{"compound": "RbCoHfS₃", "space_group": "P2₁/m, monoclinic", "method": "r2SCAN", "mean electron mass [electron masses]": 0.70}
{"compound": "K₂CuF₅", "space_group": "P4/mmm, tetragonal", "method": "r2SCAN", "mean electron mass [electron masses]": 2.90}
{"compound": "Zr2FeNiSb2", "space_group": "I-42d", "method": "r2SCAN", "mean electron mass [electron masses]": 0.97}
{"compound": "gallogermanate bromide sodalite (Na₄Ga₃Ge₃O₁₂Br)", "method": "r2SCAN", "mean electron mass [electron masses]": 0.45}
{"compound": "NaBa₂LaF₈", "space_group": "I-4m2, tetragonal", "method": "r2SCAN", "mean electron mass [electron masses]": 17.00}
{"compound": "K₃V₂Cl₇", "space_group": "I4/mmm, tetragonal", "method": "r2SCAN+U+rVV10", "mean electron mass [electron masses]": 1.40}
{"compound": "K₂InTiBr₆", "space_group": "P-1, triclinic", "method": "r2SCAN+U+rVV10", "mean electron mass [electron masses]": 9.60}
{"compound": "Cs₂RbTlO₃", "space_group": "C2/m, monoclinic", "method": "r2SCAN+rVV10", "mean electron mass [electron masses]": 0.50}
{"compound": "K2Al(CO3)(PO4)", "space_group": "P21/m", "method": "r2SCAN", "mean electron mass [electron masses]": 0.58}
{"compound": "Sr₂MnMoO₆", "space_group": "C2/c, monoclinic", "method": "r2SCAN+U", "mean electron mass [electron masses]": 1.20}
{"compound": "KGd₂CuS₄", "space_group": "Cmcm, orthorhombic", "method": "r2SCAN", "mean electron mass [electron masses]": 0.78}
{"compound": "Rb2Cd2Si2O7", "space_group": "P-31m", "method": "r2SCAN", "mean electron mass [electron masses]": 0.41}
{"compound": "SrAl₂Ge₂O₈", "space_group": "C2/c, monoclinic", "method": "r2SCAN", "mean electron mass [electron masses]": 0.46}
{"compound": "Na₂La₂Ti₃O₁₀", "space_group": "I4/mmm, tetragonal", "method": "r2SCAN", "mean electron mass [electron masses]": 0.66}
{"compound": "BiInTa₂O₈", "space_group": "P-1, triclinic", "method": "r2SCAN", "mean electron mass [electron masses]": 2.20}
{"compound": "SrAg₂S₂", "space_group": "P-3m1, trigonal", "method": "r2SCAN", "mean electron mass [electron masses]": 0.21}
{"compound": "KSr(CO₃)F (potassium strontium carbonate fluoride)", "space_group": "P-6m2, hexagonal", "method": "r2SCAN", "mean electron mass [electron masses]": 0.62}
{"compound": "Rb₂Mn₂InCl₇", "space_group": "I4/mmm, tetragonal", "method": "r2SCAN+U+rVV10", "mean electron mass [electron masses]": 1.20}
{"compound": "FeV₂O₆", "space_group": "C2/c, monoclinic", "method": "r2SCAN+U", "mean electron mass [electron masses]": 8.50}
{"compound": "MgVO₃", "space_group": "Cmcm, orthorhombic", "method": "r2SCAN+U", "mean electron mass [electron masses]": 4.60}
{"compound": "vacancy-ordered double perovskite cesium hexachlorozirconate", "method": "r2SCAN+rVV10", "mean electron mass [electron masses]": 2.60}
{"compound": "C₁₄H₁₈BrNO₃", "space_group": "P-1, triclinic", "method": "r2SCAN+rVV10", "mean electron mass [electron masses]": 13.00}
{"compound": "K2Ag2PuSe4", "space_group": "C2/m", "method": "r2SCAN+rVV10", "mean electron mass [electron masses]": 7.10}
{"compound": "Ba₃Mg₂Cu₂Sb₄", "space_group": "P-3m1, trigonal", "method": "r2SCAN+rVV10", "mean electron mass [electron masses]": 0.76}